Computed values

compound & space group & method & CBM effective mass [mₑ] \\
\hline
Cd2TeS & P-4m2 & PBE & 0.06 \\
Na$_2$TaNbO$_6$ & R3 & PBE & 0.62 \\
NaAgPdH4 & I-4m2 & r2SCAN & 0.32 \\
Zn$_3$CdS$_2$SeTe & Cm & PBEsol & 0.11 \\